Calculated properties

B3LYP-D4/C-PCM with no outer waters gives [Cd(OH)(H2O)5]⁺(aq) (octahedral, S = 0) an O–H bond length for the most positively charged H of 0.971 Å, a vibrational zero-point energy of 341.8 kJ mol⁻¹ and a cadmium coordination number (CN) of 6.
B3LYP-D4/C-PCM with no outer waters predicts that the uncharged aqueous species [Cu(CHN4)(H2O)2] (T-shaped, singlet, ligand bound by 1 ring N; ligand, in any protonation state: tetrazolate) (remark: a structure keeps a stray imaginary mode) has an O–H bond length for the most positively charged H of 0.972 Å, a vibrational zero-point energy of 222.1 kJ mol⁻¹ and a copper coordination number (CN) of 3.
B3LYP-D4/C-PCM with no outer waters predicts that the [MoO(OH)5]²⁻ dianion in the aqueous phase (distorted octahedral, S = 1/2) has an O–H bond length for the most positively charged H of 0.969 Å, a vibrational zero-point energy of 173.8 kJ mol⁻¹ and a molybdenum coordination number (CN) of 6.
B3LYP-D4/C-PCM with no outer waters predicts that aqueous [Bi(C5H7O2)(H2O)6]²⁺ (square antiprismatic, singlet, ligand bound by 2 carbonyl O; ligand, in any protonation state: acetylacetonate) has an O–H bond length for the most positively charged H of 0.972 Å, a vibrational zero-point energy of 666.9 kJ mol⁻¹ and a bismuth coordination number (CN) of 8.
B3LYP-D4/C-PCM with no outer waters predicts that [Zn(NH3)3(OH)]⁺(aq) (tetrahedral configuration, multiplicity 1) has an O–H bond length for the most positively charged H of 0.967 Å, a vibrational zero-point energy of 330.4 kJ mol⁻¹ and a zinc coordination number (CN) of 4.
B3LYP-D4/C-PCM with no outer waters gives aqueous [Au(C2O4)(OH)(H2O)] (square planar, singlet, ligand bound by 2 carboxyl O; ligand, in any protonation state: oxalate) an O–H bond length for the most positively charged H of 0.978 Å, a vibrational zero-point energy of 173.2 kJ mol⁻¹ and a gold coordination number (CN) of 4.
B3LYP-D4/C-PCM with no outer waters gives the uncharged aqueous species [MoO2(C4H4O5)(H2O)2] (distorted octahedral, singlet, ligand bound by 1 alcohol O and 1 carboxyl O, protonated at carboxyl O; ligand, in any protonation state: L-malate) an O–H bond length for the most positively charged H of 0.974 Å, a vibrational zero-point energy of 381.9 kJ mol⁻¹ and a molybdenum coordination number (CN) of 6.
B3LYP-D4/C-PCM with no outer waters gives the uncharged aqueous species [SbF5(H2O)] (octahedral, S = 0) an O–H bond length for the most positively charged H of 0.980 Å, a vibrational zero-point energy of 93.9 kJ mol⁻¹ and an antimony coordination number (CN) of 6.
B3LYP-D4/C-PCM with no outer waters predicts that the aqueous species In(C10H8N2)(H2O)4³⁺ (octahedral, singlet, ligand bound by 2 ring N; ligand, in any protonation state: 2,2′-bipyridine) has an O–H bond length for the most positively charged H of 0.974 Å, a vibrational zero-point energy of 683.8 kJ mol⁻¹ and an indium coordination number (CN) of 6.
B3LYP-D4/C-PCM with no outer waters predicts that the aqueous species GeCl5(H2O)⁻ (octahedral, S = 0) has an O–H bond length for the most positively charged H of 0.974 Å, a vibrational zero-point energy of 80.9 kJ mol⁻¹ and a germanium coordination number (CN) of 6.
B3LYP-D4/C-PCM with no outer waters gives [Fe(H3SiO4)(OH)(H2O)4]⁺(aq) (octahedral, sextet, ligand bound by 1 O, protonated at O ×3; ligand, in any protonation state: silicate) an O–H bond length for the most positively charged H of 0.972 Å, a vibrational zero-point energy of 418.9 kJ mol⁻¹ and an iron coordination number (CN) of 6.
B3LYP-D4/C-PCM with no outer waters gives the uncharged aqueous species [Sb(NH2OH)(OH)3] (seesaw, singlet, ligand bound by 1 amine N, protonated at O on N; ligand, in any protonation state: hydroxylamine) an O–H bond length for the most positively charged H of 0.972 Å, a vibrational zero-point energy of 212.1 kJ mol⁻¹ and an antimony coordination number (CN) of 4.
B3LYP-D4/C-PCM with no outer waters predicts that [Ru(C2H4NO2)2(H2O)2]⁺(aq) (octahedral, doublet, ligand bound by 2 amine N and 2 carboxyl O; ligand, in any protonation state: glycinate) has an O–H bond length for the most positively charged H of 0.972 Å, a vibrational zero-point energy of 510.6 kJ mol⁻¹ and a ruthenium coordination number (CN) of 6.
B3LYP-D4/C-PCM with no outer waters predicts that the uncharged aqueous species [Ce(SO4)(OH)(H2O)6] (dodecahedral, doublet, ligand bound by 1 sulfuryl O; ligand, in any protonation state: sulfate) has an O–H bond length for the most positively charged H of 0.970 Å, a vibrational zero-point energy of 449.6 kJ mol⁻¹ and a cerium coordination number (CN) of 8.
B3LYP-D4/C-PCM with no outer waters gives aqueous [Ge(OH)6]²⁻ (octahedral, singlet) an O–H bond length for the most positively charged H of 0.968 Å, a vibrational zero-point energy of 206.8 kJ mol⁻¹, a harmonic frequency ω of the symmetric stretching vibration of the bonds around Ge of 544 cm-1 and a germanium coordination number (CN) of 6.
B3LYP-D4/C-PCM with no outer waters predicts that the aqueous species CdF2(OH)(H2O)⁻ (distorted tetrahedral, singlet) has an O–H bond length for the most positively charged H of 0.971 Å, a vibrational zero-point energy of 97.6 kJ mol⁻¹ and a cadmium coordination number (CN) of 4.